Computed values

formula	case	theory	remark	result
gas-phase protolysis Ni(EtCp)2 + HCOOH → Ni(EtCp)(HCOO) + EtCpH	EtCpH: 1-ethylcyclopentadiene	ωB97M-V//ωB97X-D3(BJ)	-	Eckart tunneling factor at the highest transition state (100 °C) 4.6; Eckart tunneling factor at the highest transition state (200 °C) 2.5; Eckart tunneling factor at the highest transition state (300 °C) 1.9; Eckart tunneling factor at the highest transition state (400 °C) 1.6
gas-phase protolysis TaH2(CH3O)Cp2 + CH3OH → TaH(CH3O)2Cp2 + H2	-	ωB97M-V//ωB97X-D3(BJ)	-	Eckart tunneling factor at the highest transition state (100 °C) 2.3; Eckart tunneling factor at the highest transition state (200 °C) 1.6; Eckart tunneling factor at the highest transition state (300 °C) 1.4; Eckart tunneling factor at the highest transition state (400 °C) 1.3
the gas-phase ligand exchange WO(CH3)2F2 + Al(CH3)3 → WO(CH3)3F + Al(CH3)2F	-	ωB97M-V//ωB97X-D3(BJ)	-	Eckart tunneling factor at the highest transition state (100 °C) 1; Eckart tunneling factor at the highest transition state (200 °C) 1; Eckart tunneling factor at the highest transition state (300 °C) 1; Eckart tunneling factor at the highest transition state (400 °C) 1
oxidative addition Rh(CH2CHCH2)(CO)2(g) + SiHCl3(g) → RhH(CH2CHCH2)(SiCl3)(CO)2(g)	-	ωB97M-V//ωB97X-D3(BJ)	-	Eckart tunneling factor at the highest transition state (100 °C) 1; Eckart tunneling factor at the highest transition state (200 °C) 1; Eckart tunneling factor at the highest transition state (300 °C) 1; Eckart tunneling factor at the highest transition state (400 °C) 1
gas-phase abstraction Ru(cod)(CO)3 + CH3 → Ru(cyclo[CH2CH2CHCHCH2CHCHCH])(CO)3 + CH4	cod: 1,5-cyclooctadiene	ωB97M-V//ωB97X-D3(BJ)	-	Eckart tunneling factor at the highest transition state (100 °C) 5.1; Eckart tunneling factor at the highest transition state (200 °C) 2.7; Eckart tunneling factor at the highest transition state (300 °C) 1.9; Eckart tunneling factor at the highest transition state (400 °C) 1.6
the gas-phase abstraction Rh(MeCp)(chd) + H → Rh(cyclo[CH2CHCHCHCHCH])(MeCp) + H2	chd: 1,3-cyclohexadiene	ωB97M-V//ωB97X-D3(BJ)	-	Eckart tunneling factor at the highest transition state (100 °C) 2.3; Eckart tunneling factor at the highest transition state (200 °C) 1.7; Eckart tunneling factor at the highest transition state (300 °C) 1.5; Eckart tunneling factor at the highest transition state (400 °C) 1.3
ligand redistribution MoO2Br2(g) + GeH4(g) → MoH(O)2Br(g) + GeH3Br(g)	-	ωB97M-V//ωB97X-D3(BJ)	-	Eckart tunneling factor at the highest transition state (100 °C) 1; Eckart tunneling factor at the highest transition state (200 °C) 1; Eckart tunneling factor at the highest transition state (300 °C) 1; Eckart tunneling factor at the highest transition state (400 °C) 1
gas-phase silyl group transfer between MoCl4 and Si2Cl6 producing Mo(SiCl3)Cl3 and SiCl4	-	ωB97M-V//ωB97X-D3(BJ)	-	Eckart tunneling factor at the highest transition state (100 °C) 1; Eckart tunneling factor at the highest transition state (200 °C) 1; Eckart tunneling factor at the highest transition state (300 °C) 1; Eckart tunneling factor at the highest transition state (400 °C) 1
gas-phase reaction MoO2Cl2 + CH3CH2OH → MoO2(CH3CH2O)Cl + HCl	-	ωB97M-V//ωB97X-D3(BJ)	-	Eckart tunneling factor at the highest transition state (100 °C) 1.4; Eckart tunneling factor at the highest transition state (200 °C) 1.2; Eckart tunneling factor at the highest transition state (300 °C) 1.2; Eckart tunneling factor at the highest transition state (400 °C) 1.1
gas-phase ligand exchange Cu(P(CH3)3)Cp + Al(CH3)3 → Cu(P(CH3)3)(CH3) + Al(CH3)2Cp	-	ωB97M-V//ωB97X-D3(BJ)	-	Eckart tunneling factor at the highest transition state (100 °C) 1; Eckart tunneling factor at the highest transition state (200 °C) 1; Eckart tunneling factor at the highest transition state (300 °C) 1; Eckart tunneling factor at the highest transition state (400 °C) 1
the gas-phase protolysis Hf(N(CH3)2)4 + CH3CH(CH3)OH → Hf(CH3CH(CH3)O)(N(CH3)2)3 + HN(CH3)2	-	ωB97M-V//ωB97X-D3(BJ)	-	Eckart tunneling factor at the highest transition state (100 °C) 1; Eckart tunneling factor at the highest transition state (200 °C) 1; Eckart tunneling factor at the highest transition state (300 °C) 1; Eckart tunneling factor at the highest transition state (400 °C) 1
ligand redistribution Co(CH2CHCH2)(CO)3(g) + SiH2I2(g) → CoI(CO)3(g) + SiH2ICH2CHCH2(g)	-	ωB97M-V//ωB97X-D3(BJ)	-	Eckart tunneling factor at the highest transition state (100 °C, triplet path) 1; Eckart tunneling factor at the highest transition state (200 °C, triplet path) 1; Eckart tunneling factor at the highest transition state (300 °C, triplet path) 1; Eckart tunneling factor at the highest transition state (400 °C, triplet path) 1
homogeneous gas reaction OsO4 + HBr → OsO3(OH)Br (addition route)	-	ωB97M-V//ωB97X-D3(BJ)	-	Eckart tunneling factor at the highest transition state (100 °C) 2.3; Eckart tunneling factor at the highest transition state (200 °C) 1.7; Eckart tunneling factor at the highest transition state (300 °C) 1.4; Eckart tunneling factor at the highest transition state (400 °C) 1.3
the gas-phase addition RuOF4 + HF → Ru(OH)F5	-	ωB97M-V//ωB97X-D3(BJ)	spin-contaminated	Eckart tunneling factor at the highest transition state (100 °C, triplet path) 2.1; Eckart tunneling factor at the highest transition state (200 °C, triplet path) 1.5; Eckart tunneling factor at the highest transition state (300 °C, triplet path) 1.3; Eckart tunneling factor at the highest transition state (400 °C, triplet path) 1.2
gas-phase abstraction from Ga(CH3)3 by atomic oxygen to form Ga(CH2)(CH3)2 and OH	-	ωB97M-V//ωB97X-D3(BJ)	-	Eckart tunneling factor at the highest transition state (100 °C) 1; Eckart tunneling factor at the highest transition state (200 °C) 1; Eckart tunneling factor at the highest transition state (300 °C) 1; Eckart tunneling factor at the highest transition state (400 °C) 1
gas-phase reaction MoI4 + CH3OH → Mo(CH3O)I3 + HI	-	ωB97M-V//ωB97X-D3(BJ)	-	Eckart tunneling factor at the highest transition state (100 °C) 1.5; Eckart tunneling factor at the highest transition state (200 °C) 1.3; Eckart tunneling factor at the highest transition state (300 °C) 1.2; Eckart tunneling factor at the highest transition state (400 °C) 1.2